Crystal	System	Method	Remark	Result
5-atom Ir nanocluster on β-Si3N4(10-10) whose surface holds 4.5 NH2 and 4.5 NH per nm²	lowest form found, unreacted with the surface	rev-vdW-DF2	the same calculation in r2SCAN+rVV10 missed its lab check; may include a change of the surface itself; rests on an intact structure that is metastable against reacting with the surface	energy per atom relative to the bulk metal 2.81 eV; average binding energy per atom of the supported cluster, free-atom reference (positive = bound) 4.90 eV
Ru5 cluster adsorbed on the bare TiN(111) surface with Ti termination	lowest form found, unreacted with the surface	PBEsol	the same calculation in r2SCAN+rVV10 missed its lab check; includes a change of the slab's own moment; a much lower form may have been missed; a larger cell may hold a lower, longer shape; the slab's magnetism may be an artefact	energy per atom relative to the bulk metal 0.41 eV; average binding energy per atom of the supported cluster, free-atom reference (positive = bound) 7.36 eV; energy required to break up into separate 3- and 2-atom clusters on the surface -0.16 eV
a 6-atom Rh cluster on Si(111), with one CH3 on each top Si atom	lowest form found, unreacted with the surface	PBEsol	the same calculation in r2SCAN+rVV10 missed its lab check; may include a change of the surface itself; rests on an intact structure that is metastable against reacting with the surface	energy per atom relative to the bulk metal 2.60 eV; average binding energy per atom of the supported cluster, free-atom reference (positive = bound) 4.07 eV; energy required to break up into separate 3- and 3-atom clusters on the surface 3.97 eV
a 2-atom Pd cluster on monolayer h-BN	lowest form found, unreacted with the surface	r²SCAN+rVV10	this method missed its lab check; this method wrongly makes the bulk metal magnetic	energy per atom relative to the bulk metal 2.88 eV
a 6-atom Rh cluster on α-cristobalite SiO2(101) with 2.4 OSiMe3 and 2.4 OH per nm²	lowest form found, unreacted with the surface	r²SCAN+rVV10	this method missed its lab check; may include a change of the surface itself; an atom lies within the surface	energy per atom relative to the bulk metal 2.53 eV; average binding energy per atom of the supported cluster, free-atom reference (positive = bound) 3.26 eV
Au_2 cluster adsorbed on a freestanding MoS2 monolayer with a top-side S vacancy concentration of 1/16	lowest form found, unreacted with the surface	rev-vdW-DF2	the same calculation in r2SCAN+rVV10 missed its lab check	energy per atom relative to the bulk metal 0.73 eV; average binding energy per atom of the supported cluster, free-atom reference (positive = bound) 2.64 eV
a 4-atom Co cluster on Ti(0001)	lowest form found, unreacted with the surface	PBEsol	the same calculation in r2SCAN+rVV10 missed its lab check; the program warned about an electronic state; the slab's magnetism may be an artefact; its magnetic state differs between methods	energy per atom relative to the bulk metal -0.01 eV; average binding energy per atom of the supported cluster, free-atom reference (positive = bound) 5.82 eV; energy required to break up into separate 2- and 2-atom clusters on the surface 0.28 eV
a 4-atom Co cluster on bare β-Mo2N(001)	lowest form found, unreacted with the surface	r²SCAN+rVV10	this method missed its lab check; rests on an intact structure that is metastable against reacting with the surface; the program warned about an electronic state; the slab's magnetism may be an artefact; the reference is hcp Co, though this method puts fcc lower	energy per atom relative to the bulk metal 0.84 eV